First-principles data

At the GFN1-xTB (tight binding) level, Ge4 Si3 Sn1 (Cm, #8) (biaxially strained by -0.8% in the (001) plane) shows an E(ε) − E(0) of 1.343 meV/atom and a direction-averaged in-plane stress σip (positive for tension) of -1.102 GPa.
According to PBE, Sr3MgNb2O9 (P-3m1) (+1% uniaxial strain along [11-20], other dimensions held) has an E(ε) − E(0) of 0.989 meV/atom and a stress along the uniaxial loading direction (positive for tension) of 2.360 GPa.